DFT results

Compound & Symmetry & Case & Method & Remark & Result \\
\hline
BaSrHfTiO6 & Pmmm & - & PBE & - & formation energy per atom -3.25 eV/atom \\
trigonal Zn2CdMgS4 & P3m1 & (11-20) face, d_slab = 3.9 Å & PBEsol & - & electron affinity (EA) 3.42 eV \\
monoclinic AlGaLi2O4 & C2/m & - & PBE & - & electron band mass 0.47 m₀ \\
GaAl5As6 & Pmm2 & S substituting for As (site 2 of 4), 1 in 12 & PBEsol & - & substitution energy 0.13 eV \\
Pd2AgSn2 & P3m1 & neutral Pd vacancy (next to 3 Ag, 3 Pd and 5 Sn), 30-atom cell, from the pure elements & PBEsol & - & defect formation energy 0.84 eV \\
tetragonal CoNb4Si & P4/mcc & - & PBEsol & - & electronic density of states near the Fermi level (within about 0.4 eV) 0.902 states/eV per atom \\
rhombohedral SbI3 & R-3 & sheet, 2 layers & LDA & - & electron affinity (EA) 4.20 eV \\
Sc3Cd & P63/mmc & (0001) surface, 7.8 Å film & PBEsol & doubtful: it includes the strain energy of another functional's geometry & surface energy 1.32 J/m² \\
Si3Ge2Sn & P3m1 & (11-20) surface, 4.0 Å film, hydrogen-capped & LDA & - & electron affinity (EA) 3.08 eV \\
NiTiGe2 & - & slab cut parallel to the (110) plane, ≈10-Å-thick layer with the outermost Ni substituted by Co, indices in the ordered crystal's lattice basis & PBE & - & average nearest-neighbour interatomic distance 2.436 Å; thickness d from the bottommost to the topmost atom 8.031 Å; substituent–host NN distance in the slab 2.264 Å \\
tetragonal AlCu6Ir & P4/mmm & - & LDA (VWN) & - & electronic density of states near the Fermi level (within about 0.4 eV) 0.356 states/eV per atom \\
monoclinic ordered PtGe0.5Si0.5 & P2_1/m & - & optB88-vdW & doubtful: it includes the strain energy of another functional's geometry & formation energy per atom -0.46 eV/atom \\